{"compound": "diamond cubic Si", "space_group": "Fd-3m", "system": "Zn on Si's site next to Zn on Si's site, charge +1, spin 1/2, about C2h symmetry, nucleus: Si with 4 Si at 2.35 to 2.36 Å, 3.82 Å from the atom with the most spin, mean of 2 alike", "method": "DD-PBE0 on HSE06 geometries", "remark": "probably depends on the cell's size; sensitive to the k-mesh", "net spin on the atom (in its Voronoi cell) [electrons]": 0.014}